Calculated properties

Task: estimate the DFT-r2SCAN result for SrRh2O4 [Pnma].
Answer: atomic volume 11 Å³ per atom

Task: estimate the DFT-r2SCAN result for the (11-21) surface plane of Ac3O4 [P-31m].
Answer: γ_surf 0.8 J m-2

Q: What does DFT-r2SCAN give for YSc12Zr6Pt45 [R3m]?
A: The ρ is 15.78 g/cc, the ΔE vs. competing phases is 50 meV atom⁻¹, the atomisation energy per atom is 6.46 eV per atom and the Fermi-level density of states is 0.19 per eV per atom.

Task: estimate the DFT-r2SCAN result for Ti4Cu15O [P-3].
Answer: net magnetization 0.0 μ_B/atom

Q: What does r2SCAN+U give for Sr6MgFe2WO14 [C2]?
A: The formation energy from the elements is -2.7 eV per atom.

Task: estimate the DFT-r2SCAN result for MnNiRh2Ga2 [Immm].
Answer: ρ 9.61 g/cc, ΔE vs. competing phases 33 meV atom⁻¹, atomisation energy per atom 4.66 eV per atom and Fermi-level density of states 0.33 per eV per atom

Q: What does r2SCAN+rVV10 give for Ta28HgTe4Se4 [Cmcm]?
A: The atomic volume is 20 Å³ per atom.

Q: What does DFT-r2SCAN give for CrIrAu [P4/nmm]?
A: The formation energy from the elements is -0.1 eV per atom.

Q: What does r2SCAN+U+rVV10 give for the (001) surface plane of lithium dimolybdate [C2/c]?
A: The γ_surf is 0.5 J m-2.

Q: What does a learned potential (on structures that it relaxed and DFT didn't) give for Mg10Ni3O16 [C2/m] (ion: Cu, by: interstitial, directions: 1)?
A: The MLIP migration barrier of interstitial Cu along the lowest-energy path is 2.85 eV.

Task: estimate the DFT-r2SCAN result for the (11-1) surface plane of Ag3As2O7 [C2/c] (remark: perhaps lowered by a distortion).
Answer: γ_surf 0.3 J m-2

Task: estimate the DFT-r2SCAN result for the (111) surface plane of alpha-zinc diphosphide.
Answer: γ_surf 0.8 J m-2

Q: What does DFT-r2SCAN give for Ca2TiO4 [Pba2]?
A: The ρ is 3.66 g/cc and the atomisation energy per atom is 6.25 eV per atom.

Task: estimate the HSEsol result for Sr2SnO [Cmcm].
Answer: ρ 5.04 g/cc and ΔE vs. competing phases 50 meV atom⁻¹

Task: estimate the r2SCAN+rVV10 result for lead pyrotantalate [C2].
Answer: ΔE vs. competing phases 42 meV atom⁻¹

Task: estimate the DFT-PBEsol result for Li2Pd2Al [I4/mmm].
Answer: formation energy from the elements -0.6 eV per atom

Q: What does DFT-r2SCAN give for the (010) surface plane of alpha-bismuth niobate?
A: The ionisation energy is 5.6 eV.

Q: What does r2SCAN+rVV10 give for Ca5Cu2Ga2As4S2 [P63mc]?
A: The net magnetization is 0.0 μ_B/atom.

Q: What does DFT-r2SCAN give for the (210) surface plane of Y2MgCu2 [P4/mbm]?
A: The electron work function is 3.3 eV.

Q: What does DFT-r2SCAN give for the (010) surface plane of ScZr2Ir3SnTe2 [Cm]?
A: The molecular CH4 adsorption energy (DFT, r2SCAN) is -0.28 eV.

Q: What does DFT-r2SCAN give for NiPd11Zn4 [P-42m]?
A: The formation energy from the elements is -0.3 eV per atom.

Q: What does DFT-r2SCAN give for KCr22S36 [P-1] (remark: the magnetic order is undecided)?
A: The net magnetization is 0.9 μ_B/atom.

Task: estimate the DFT-r2SCAN result for TaW2As [P4/nmm].
Answer: ρ 15.57 g/cc, ΔE vs. competing phases 121 meV atom⁻¹, atomisation energy per atom 6.89 eV per atom and Fermi-level density of states 0.34 per eV per atom

Task: estimate the DFT-r2SCAN result for the (100) surface plane of Sr3Al2N4 [Pnna].
Answer: γ_surf 1.2 J m-2

Q: What does G0W0@r2SCAN give for HgAs2O6 [P-31m]?
A: The quasi-particle gap from single-shot GW is 3.13 eV.

Q: What does DFT-r2SCAN give for BaPbAl4O8 [Pmn21]?
A: The ρ is 4.76 g/cc, the ΔE vs. competing phases is 22 meV atom⁻¹ and the atomisation energy per atom is 6.00 eV per atom.

Task: estimate the r2SCAN+U+rVV10 result for CuPd(HCO3)(NO3)3 [P21].
Answer: shear modulus of elasticity 10 GPa and modulus of elasticity 25 GPa

Q: What does r2SCAN+U+rVV10 give for Ti2Ge2F15 [P3]?
A: The ρ is 2.57 g/cc and the ΔE vs. competing phases is 52 meV atom⁻¹.

Task: estimate the r2SCAN+rVV10 result for BaSrSb [I4/mmm].
Answer: ρ 4.76 g/cc, ΔE vs. competing phases -10 meV atom⁻¹, atomisation energy per atom 3.43 eV per atom and Fermi-level density of states 0.23 per eV per atom

Task: estimate the DFT-r2SCAN result for PbGeO4 [Pbcn].
Answer: net magnetization 0.0 μ_B/atom

Task: estimate the r2SCAN+U result for the (112) surface plane of nickel selenate [Cmcm].
Answer: γ_surf 0.6 J m-2

Q: What does r2SCAN+rVV10 give for the (211) surface plane of magnesium indium selenide [I-4]?
A: The γ_surf is 0.6 J m-2.